Calculated properties

Crystal; Space group; System; Functional; Remark; Result
SrO4I2; Ccce, #68; -; N12-SX; -; computed smallest direct gap 2.235 eV
ordered Cd0.6Zn0.4Se0.4Te0.6; R3m, #160; -; Stillinger-Weber (force field); -; bulk modulus 51 GPa
Ag2CdSiSSe3; Cm, #8; -1% (001) biaxial strain; HSE12; -; "computed smallest direct gap 1.984 eV; energy relative to the unstrained cell 0.932 meV/atom; mean in-plane stress, positive in tension -0.604 GPa"
MgIrGa; I4mm, #107; +2% (001) biaxial strain; DFT-PBEsol; without LO-TO splitting; top optical phonon 327 cm⁻¹
pilsenite (Bi4Te3); R-3m; at 1.5 GPa; rVV10; -; lowest optical phonon at the zone centre (negative if imaginary) 31.21 cm⁻¹
RbLiS; P4/nmm, #129; -; PET-OMAD-S (machine-learned potential); without LO-TO splitting; top optical phonon 382 cm⁻¹
SrZnC2O6; R-3, #148; -; DFT-PBEsol; -; bulk modulus 94 GPa
ordered BaS0.2Se0.8; Immm, #71; uniaxially strained by +1.6% along [010]; DFT-PBEsol; -; "lowest optical phonon at the zone centre (negative if imaginary) 48.34 cm⁻¹; mean electronic relative permittivity 5.362; long-wavelength refractive index (mean over directions) 2.316"
ordered Mg0.5Hg0.25Zn0.25Se; P-4m2, #115; -; optB88-vdW; -; volume 26.6 Å³ per atom
KBaBiWO6; F-43m, #216; -; DFT-HSE06; -; volume 15.3 Å³ per atom
Ga7As4Sb3; R3m, #160; pressure: 4 GPa; DFT-HSE06; -; computed smallest direct gap 0.423 eV
In2Ga2NSb3; P3m1, #156; same cell size and shape as In2Al2NSb3; DFT-HSE06; -; density of states within about 0.2 eV of the Fermi level 0.113 states/eV per atom
K2MoBr6; R-3, #148; -; PBEsol+SOC; -; computed band gap 0.00 eV
Au5In; P-62m, #189; -; DFT-PBEsol; -; lowest optical phonon at the zone centre (negative if imaginary) 48.64 cm⁻¹
Ga3AlAs2Bi2; Cmm2; -; LAK; -; density of states within about 0.2 eV of the Fermi level 0.011 states/eV per atom
orthorhombic AgCNS; Pnnm; -3% biaxial strain in the (001) plane; DFT-PBEsol; -; static permittivity 7.0